First-principles data

Crystal	Symmetry	Functional	Formation energy [eV/atom]
orthorhombic intermetallic CsBaBi2	Pmmm	r2SCAN meta-GGA	-0.79